In4Ga3AlN8 (space group Cm), neutral Ga vacancy (site 3 of 3), 32-atom cell | HSE06 hybrid DFT | total spin magnetic moment of the cell: 3 μB | maximum atom-resolved spin moment: 0.640 μB
platinum monosulfide (space group P4₂/mmc), Fe_Pt, sublattice concentration 1/16 | DFT (PBEsol) | total spin magnetic moment of the cell: 1.998 μB | maximum atom-resolved spin moment: 1.967 μB
GaAlN2 (space group P3m1), Mg substituting for Al (site 2 of 2), 1 in 8 | r2SCAN meta-GGA (remark: doubtful: the moment doesn't fit the electron count, so bands are partly filled on this k-mesh) | total spin magnetic moment of the cell: 0.687 μB | maximum atom-resolved spin moment: 0.147 μB
SnGe₂ (space group P6̄m2), Geᵢ⁰, 36 atoms per supercell | DFT (PBE) (remark: doubtful) | total spin magnetic moment of the cell: 0.371 μB | maximum atom-resolved spin moment: 0.027 μB
Hf₃GeO₈ (space group P4̄3m), Fᵢ⁰, 24 atoms per supercell | DFT-LDA (remark: doubtful: the moment doesn't fit the electron count, so bands are partly filled on this k-mesh) | total spin magnetic moment of the cell: 0.824 μB | maximum atom-resolved spin moment: 0.057 μB
Li₅CuO₂S (space group P4/mmm), Cl_S, sublattice concentration 1/4 | r2SCAN+rVV10 (remark: doubtful: the moment doesn't fit the electron count, so bands are partly filled on this k-mesh) | total spin magnetic moment of the cell: 0.852 μB | maximum atom-resolved spin moment: 0.019 μB
Ca₂Mn₃O₈ (space group C2/m), Sb_Mn (site 2 of 2), sublattice concentration 1/6 | PW91+U | total spin magnetic moment of the cell: 16 μB | maximum atom-resolved spin moment: 3.482 μB
Zn2SSe (space group P3m1), Al substituting for Zn (next to 1 S and 3 Se), 1 in 18 | DFT (PBEsol) (remark: doubtful) | total spin magnetic moment of the cell: 0.242 μB | maximum atom-resolved spin moment: 0.010 μB
ordered Ga₀.₆Al₀.₄As₀.₈Sb₀.₂ (space group Imm2), V_Ga⁰ (site 1 of 3), 30 atoms per supercell | DFT (PBE) (remark: doubtful) | total spin magnetic moment of the cell: 0.362 μB | maximum atom-resolved spin moment: 0.045 μB
CuIn2O4 (space group I41/amd), Ge substituting for In, 1 in 8 | HSE03 | total spin magnetic moment of the cell: 3.001 μB | maximum atom-resolved spin moment: 0.641 μB
SbBN₂ (space group P3̄m1), O_N (next to 3 Sb), sublattice concentration 1/16 | rev-vdW-DF2 (remark: doubtful) | total spin magnetic moment of the cell: 0.396 μB | maximum atom-resolved spin moment: 0.064 μB
MgZnSe2 (space group P63mc), Sb substituting for Mg, 25% Sb | AM05 (remark: doubtful) | total spin magnetic moment of the cell: 0.469 μB | maximum atom-resolved spin moment: 0.102 μB